We ran rev-vdW-DF2//r2SCAN+rVV10 on the ligand transfer O* + SOF2 → O-SOF* + F*, which hands F to a top In atom (originally bonded to 5 O) on pristine bixbyite In2O3(111) surface (1.78 nm² cell) (remark: not checked against measurements; a higher saddle may lie on the way) and found that its ETS − E_separated reactants is 0.14 eV and its reverse barrier is 0.61 eV.

We ran rev-vdW-DF2 on r2SCAN+rVV10 geometries on the reaction Sn-O + NH3 → Sn-NH2 + H-O of one molecule with one Sn-O bond in amorphous SnO2 (at one 2.06 Å bond picked as typical, with the attacked Sn bonded to 5 O, and the leaving O to 3 Sn at angles of 119° and 131° to the bond) (remark: barely checked against measurements; a learned potential made the glass; other bonds change too; probably about 0.2 eV too low, to judge by coupled cluster on molecules; the search is unsure in glasses with a metal) and found that its barrier height ΔE‡ relative to the infinitely separated molecule and glass is 2.84 eV and its barrier height from the molecule's lowest-energy configuration adjacent to the bond is 0.70 eV.

We ran PBE0-D3(BJ) on r2SCAN+rVV10 geometries on the reaction Si-C + HCl → Si-Cl + H-C of one molecule with one Si-C bond in H-free amorphous silicon oxycarbide with 9 at.% C (Si42C10O64 model) (lowest found in a search over such bonds) (remark: barely checked against measurements; the glass is a bond-switching model; probably about 0.2 eV too low, to judge by coupled cluster on molecules) and found that its barrier height ΔE‡ relative to the infinitely separated molecule and glass is 1.20 eV.

When the reaction Al-O + H2 → Al-H + H-O of one molecule with one Al-O bond in amorphous-phase Al2SiO5 (mean over 3 typical bonds) is calculated with r2SCAN on r2SCAN+rVV10 geometries (remark: barely checked against measurements; a learned potential made the glass; probably about 0.2 eV too low, to judge by coupled cluster on molecules; the search is unsure in glasses with a metal; many such bonds gave no path; at some sites the attacked bond doesn't fully break; at some sites a higher saddle may lie on the way), the barrier height ΔE‡ relative to the infinitely separated molecule and glass is 2.74 eV.

When the reaction Si-O + HCl → Si-Cl + H-O of one molecule with one Si-O bond in BPSG with an atomic ratio B:P:Si = 3:2:14 (modeled as Si28B6P4O75) (at one 1.62 Å bond picked for a low transition state, with the attacked Si bonded to 4 O, and the leaving O to 2 Si at an angle of 137° to the bond) is calculated with r2SCAN+rVV10 (remark: barely checked against measurements; the glass is a bond-switching model; probably about 0.2 eV too low, to judge by coupled cluster on molecules; a higher saddle may lie on the way), the barrier height ΔE‡ relative to the infinitely separated molecule and glass is 0.74 eV and the barrier height from the molecule's lowest-energy configuration adjacent to the bond is 1.33 eV.

We ran rev-vdW-DF2 on r2SCAN+rVV10 geometries on the reaction Se-Se + HCl → Se-Cl + H-Se of one molecule with one Se-Se bond in amorphous-phase As2Se3 (lowest found in a search over such bonds) (remark: barely checked against measurements; a learned potential made the glass; probably about 0.2 eV too low, to judge by coupled cluster on molecules) and found that its barrier height ΔE‡ relative to the infinitely separated molecule and glass is 0.43 eV.

We ran r2SCAN+rVV10 on the reaction Zn-O + H2S → Zn-SH + H-O of one molecule with one Zn-O bond in amorphous-phase InGaZnO4 (lowest found in a search over such bonds) (remark: barely checked against measurements; a learned potential made the glass; probably about 0.2 eV too low, to judge by coupled cluster on molecules; the search is unsure in glasses with a metal; the molecule may have easier ways to react; the attacked bond doesn't fully break) and found that its barrier height ΔE‡ relative to the infinitely separated molecule and glass is 1.16 eV.

We ran r2SCAN on r2SCAN+rVV10 geometries on the reaction Ge-Ge + CH3OH → Ge-OCH3 + H-Ge of one molecule with one Ge-Ge bond in amorphous-phase GeSe (at one 2.72 Å bond picked as typical, with the attacked Ge bonded to 2 Se and 1 Ge, and the leaving Ge to 2 Se and 2 Ge at angles of 114°, 115° and 127° to the bond) (remark: barely checked against measurements; a learned potential made the glass; probably about 0.2 eV too low, to judge by coupled cluster on molecules; includes a lasting rearrangement of the glass) and found that its barrier height ΔE‡ relative to the infinitely separated molecule and glass is 2.27 eV.

When the reaction Si-O + H2O → Si-OH + H-O of one molecule with one Si-O bond in amorphous-phase TiSi2O6 (at one 1.61 Å bond picked for a low transition state, with the attacked Si bonded to 4 O, and the leaving O to 1 Si and 2 Ti at angles of 111° and 138° to the bond) is calculated with PBE0-D3(BJ) on r2SCAN+rVV10 geometries (remark: barely checked against measurements; a learned potential made the glass; other bonds change too; probably about 0.2 eV too low, to judge by coupled cluster on molecules; the search is unsure in glasses with a metal; the attacked bond doesn't fully break; counted from a lower form of the glass), the barrier height ΔE‡ relative to the infinitely separated molecule and glass is -0.02 eV.

We ran PBE0-D3(BJ) on r2SCAN+rVV10 geometries on the reaction Si-N + HCl → Si-Cl + H-N of one molecule with one Si-N bond in amorphous Hf2Si2O5N2 (at one 1.7 Å bond picked for a low transition state, with the attacked Si bonded to 3 O and 1 N, and the leaving N to 2 Si and 2 Hf at angles of 88°, 121° and 142° to the bond) (remark: barely checked against measurements; a learned potential made the glass; probably about 0.2 eV too low, to judge by coupled cluster on molecules; the search is unsure in glasses with a metal; the highest of 2 saddles; the attacked bond doesn't fully break) and found that its barrier height ΔE‡ relative to the infinitely separated molecule and glass is 0.77 eV.

When the reaction W-O + HCl → W-Cl + H-O of one molecule with one W-O bond in amorphous-phase WO3 (mean over 3 typical bonds) is calculated with rev-vdW-DF2 on r2SCAN+rVV10 geometries (remark: barely checked against measurements; a learned potential made the glass; its cells are open ones, with large voids; probably about 0.2 eV too low, to judge by coupled cluster on molecules; the search is unsure in glasses with a metal; at some sites the attacked bond doesn't fully break), the barrier height ΔE‡ relative to the infinitely separated molecule and glass is 0.60 eV.

We ran PBE0-D3(BJ) on r2SCAN+rVV10 geometries on the reaction Te-O + H2O → Te-OH + H-O of one molecule with one Te-O bond in amorphous-phase TeO2 (lowest found in a search over such bonds) (remark: barely checked against measurements; a learned potential made the glass; probably about 0.2 eV too low, to judge by coupled cluster on molecules; the molecule may have easier ways to react; a higher saddle may lie on the way) and found that its barrier height ΔE‡ relative to the infinitely separated molecule and glass is 0.07 eV.

We ran PBE0-D3(BJ) on r2SCAN+rVV10 geometries on the reaction Ge-S + H2 → Ge-H + H-S of one molecule with one Ge-S bond in amorphous-phase GeS2 (at one 2.22 Å bond picked as typical, with the attacked Ge bonded to 4 S, and the leaving S to 2 Ge at an angle of 106° to the bond) (remark: barely checked against measurements; a learned potential made the glass; probably about 0.2 eV too low, to judge by coupled cluster on molecules) and found that its barrier height ΔE‡ relative to the infinitely separated molecule and glass is 2.04 eV and its barrier height from the molecule's lowest-energy configuration adjacent to the bond is 2.17 eV.

We ran rev-vdW-DF2 on r2SCAN+rVV10 geometries on the reaction Nb-O + H2S → Nb-SH + H-O of one molecule with one Nb-O bond in amorphous Nb2O5 (at one 2.01 Å bond picked as typical, with the attacked Nb bonded to 5 O, and the leaving O to 2 Nb at an angle of 141° to the bond) (remark: barely checked against measurements; a learned potential made the glass; probably about 0.2 eV too low, to judge by coupled cluster on molecules; the search is unsure in glasses with a metal; the attacked bond doesn't fully break) and found that its barrier height ΔE‡ relative to the infinitely separated molecule and glass is 1.06 eV.

We ran r2SCAN on r2SCAN+rVV10 geometries on the reaction Si-N + HCl → Si-Cl + H-N of one molecule with one Si-N bond in a-SiCN:H with 21 at.% H (modeled as Si46N32C26H28) (mean over 2 typical bonds) (remark: barely checked against measurements; the glass is a bond-switching model; this glass's gap and easiest reactions may be those of defects; probably about 0.2 eV too low, to judge by coupled cluster on molecules; many such bonds gave no path; the molecule may have easier ways to react; at some sites the attacked bond doesn't fully break) and found that its barrier height ΔE‡ relative to the infinitely separated molecule and glass is 1.10 eV and its barrier height from the molecule's lowest-energy configuration adjacent to the bond is 0.60 eV.

When the reaction Al-O + H2 → Al-H + H-O of one molecule with one Al-O bond in amorphous HfAl2O5 (mean over 3 typical bonds) is calculated with rev-vdW-DF2 on r2SCAN+rVV10 geometries (remark: barely checked against measurements; a learned potential made the glass; probably about 0.2 eV too low, to judge by coupled cluster on molecules; the search is unsure in glasses with a metal; many such bonds gave no path; at some sites the attacked bond doesn't fully break), the barrier height ΔE‡ relative to the infinitely separated molecule and glass is 2.66 eV.